With LC-ωPBE, we obtain for vanadium on the Mo site in MoPO4 (Cmcm) (on 1 of 8 sublattice sites) (remark: not the ground state) a theoretical HOMO-LUMO energy gap ΔEHL of 7.896 eV, a total magnetic moment per cell of 23 μ_B and a maximum local spin moment of 2.029 μ_B.